DFT results

| Crystal | System | Functional | Oxygen-17 quadrupole coupling constant (QCC) [MHz] | Voronoi spin population of the atom [electrons] |
|---|---|---|---|---|
| α-quartz silicon dioxide | C replacing O neighboring Ga replacing Si, charge 0, spin 1/2, about C1 symmetry, nucleus: O with 1 C at 1.38 Å and 1 Si at 1.64 Å, 1.38 Å from the atom with the most spin | r²SCAN on HSE06 geometries | -9.80 | 0.123 |
| m-hafnia | La replacing Hf neighboring a vacancy on the O sublattice, charge 0, spin 1/2, on the O site with 3 Hf at a mean 2.08 Å, about C1 symmetry, nucleus: O with 3 Hf at 2.06 to 2.17 Å, 3.72 Å from the atom with the most spin | r²SCAN on HSE06 geometries | 1.41 | 0.041 |